When aqueous [Sr(C4H5O6)(H2O)7]⁺ (dodecahedral, singlet, ligand bound by 1 carboxyl O, protonated at alcohol O ×2 and carboxyl O; ligand, in any protonation state: L-tartrate) is calculated with B3LYP-D4/C-PCM with 12 explicit outer waters, the mean bond length from Sr to the ligand's carboxyl O is 2.562 Å, the mean bond length from Sr to water is 2.670 Å, the number of hydrogen bonds donated to the outer waters is 13 and the number of hydrogen bonds accepted from the outer waters is 9.